antipolar orthorhombic (Pbca) Hf0.5Zr0.5O2 with Tb on 6.25% of the cation sites and compensating vacancies on 1.56% of the O sites, stress-free, one quasi-random Hf15Zr15Tb2O63 cell by DFT-LDA (remark: not checked against measurements) => E − E_Pca2_1 -11.7 meV per formula unit
N,F-codoped polar orthorhombic Hf0.5Zr0.5O2 (Pca2_1) with N on 3.12% and F on 3.12% of the anion sites, fully relaxed, single Hf16Zr16O60N2F2 SQS by HSE06 hybrid DFT => mean static dielectric constant at fixed strain 22.3, κ along the long axis a (static, fixed strain) 19.6, ε22(0), electronic plus ionic, at fixed strain 23.3, static dielectric constant parallel to the polarization axis c at constant strain 24.0
fluorinated wurtzite ZnO(10-10) with 11.9 F per nm², C atom (in C5HF6O2; bonded to H and 2 C) of reacted hexafluoroacetylacetone (enol) (split into C5HF6O2 (on Zn) and H (on O)), surface coverage 0.75 nm⁻² by r2SCAN ΔSCF on r2SCAN+rVV10 geometries (remark: not checked against measurements; the surface is metastable, as it has a lower form; other products may be lower) => C 1s core-level shift relative to C bonded to H and 2 C in gas-phase Hhfac -0.69 eV, initial-state part of the C 1s shift (relative to C bonded to H and 2 C in gaseous Hhfac) 0.63 eV, final-state (screening) part of the C 1s shift (relative to C bonded to H and 2 C in gaseous Hhfac) -1.32 eV
the reaction HI* + O* → OH* + I* on Mo(110) precovered with 10.7 O per nm², 1.12 nm² cell by rev-vdW-DF2 (remark: the layer has a lower arrangement that the search missed) => dTS(I-H), breaking bond 1.72 Å, hydrogen-oxygen distance in the activated complex (bond being formed) 1.61 Å, rigid-slab imaginary frequency at the first-order saddle point, given as a positive number 478 1/cm, net atomic Bader charges summed over the adsorbate in the transition state -0.92 e, ΔE_ZPE‡ for the forward reaction -0.04 eV
anatase-type TiO2 with a clean exposed (101) plane, ordered monolayer of the thiol C12H10S (R-SH → RS* + H*, R = biphenyl-4-yl, H* on a surface anion), 5.17 × 10¹⁴ molecules/cm², 2 per cell by optB88-vdW on rev-vdW-DF2 geometries (remark: this kind of calculation missed its lab check; such changes were mostly too negative; protons moved, so the layer isn't quite the equation's product) => change in work function after coating, taken as the vacuum-level step with band bending neglected -1.31 eV
4H-silicon carbide in P6_3mc, complex of B at the Si position and interstitial F (B(Si)–F(i)), 4H polytype, charge -1, spin 1/2, on the quasi-cubic site of Si, about C1 symmetry, nucleus: F with 1 B at 1.39 Å, part of the defect, 1.9 Å from the atom with the most spin by PBEsol on HSE06 geometries (remark: this charge is never the stable one) => local spin population from Voronoi analysis 0.079 electrons
reaction Ti(N(CH3)2)2Cl2* → Ti(CH3NCH2)(N(CH3)2)Cl2* + H* on Si-terminated C54-TiSi2(111) precovered with 7.3 CH3 per nm², in-plane cell area 1.36 nm² by optB88-vdW//rev-vdW-DF2 (remark: the same calculation in rev-vdW-DF2 missed its lab check on clean surfaces' barriers; the layer has a lower arrangement that the search missed; the surface itself rearranges; counts from the reactant's rearranged layer; may include a further rebuilding of the surface; it binds differently on the clean surface) => ΔEa,app (covered − clean), with gas-phase reference states 1.38 eV
bare Cu(110), ordered monolayer of the thiol C12H26S (R-SH → RS* + ½ H2, R = dodecyl), 4.46 molecules per nm², 2 per cell by rev-vdW-DF2 (remark: this kind of calculation missed its lab check; without the metal adatoms that real thiolates bind; such changes were mostly too negative; a thicker slab binds a little more weakly) => work function difference (coated minus uncoated) -0.73 eV
a-GeSe, reaction Ge-Se + HCl → Ge-Cl + H-Se of one molecule with one Ge-Se bond, attack on Ge bonded to 2 Se and 1 Ge at one representative 2.43 Å bond, leaving Se bonded to 2 Ge, 104° bond angle at that Se by r2SCAN+rVV10 (remark: barely checked against measurements; a learned potential made the glass; probably about 0.2 eV too low, to judge by coupled cluster on molecules; the attacked bond doesn't fully break) => transition-state energy relative to the gas-phase molecule and pristine glass 0.92 eV, activation energy Ea from the lowest-energy pre-reaction state at the bond 0.64 eV
reaction NiCp(NO)* → Ni(cyclo[CCHCHCHCH])(NO)* + H* on Ni/Si-terminated NiSi(111) precovered with 5.2 CH3 per nm², in-plane cell area 1.16 nm² by harmonic transition-state theory on RPBE//rev-vdW-DF2 (remark: the layer rearranges into a higher form than its reference, and a lower one may exist; an adsorbed state may be short-lived; the barrier may be too high, as the path starts above the reactants' lowest state; may be too fast, as any rise to the separated fragments isn't counted; the reactant is unbound in this method, so this means little) => log10 k_fwd (s⁻¹) at 200 °C -4.6, log10 k_fwd (s⁻¹) at 300 °C -1.5, log10 k_fwd (s⁻¹) at 400 °C 0.6
substrate-free ultrathin film of anatase-type TiO2 (parent space group I41/amd, (101) orientation, 6 cation layers), bare 2×1 supercell of 39 Å² with 2 Nd substituting for Ti and 1 O vacancy, dopants in cation layer 2 from the surface by r2SCAN+rVV10 (remark: not checked against measurements; includes a move of the O vacancy to the surface; the k-mesh can miss a band edge; 4f levels left out) => ionization energy of the surface near the dopants 7.46 eV, ionisation energy of the far face 7.71 eV, electron affinity of the surface near the dopants 4.68 eV, EEA at the face opposite the dopant side 4.93 eV, calculated band gap Eg (counting any surface states) 2.78 eV
O vacancy capturing one H in amorphous In-Al-O (In:Al = 2:1), averaged over sites, EF = CBM, ½O2 and ½H2 references by HSE06 hybrid DFT (remark: a learned potential made the glass; not checked against measurements; some of its traps are shallow in r2SCAN, and may ionise in a larger cell; at some sites another trap is over 1 eV lower) => ΔEf (charge -1) 4.51 eV